{"compound": "ordered K0.6Li0.4NbO3", "space_group": "P4/mbm", "system": "(110) in-plane biaxial strain of +1.5%", "method": "HSE06", "average electron effective mass [m0]": 0.51}
{"compound": "Au2 Ba1 Hf1 S4", "space_group": "I222", "method": "PBEsol", "average electron effective mass [m0]": 0.57}
{"compound": "KAlO2", "space_group": "Pbca", "system": "+0.8% biaxial strain in the (001) plane", "method": "PBEsol", "strain-induced change in total energy [meV atom⁻¹]": 0.541, "avg. in-plane stress (+ = tension) [GPa]": 0.756}
{"compound": "C4H5IN2O", "space_group": "P-1", "system": "-3% biaxial strain in the (010) plane", "method": "N12", "theoretical minimum direct band gap [eV]": 3.663}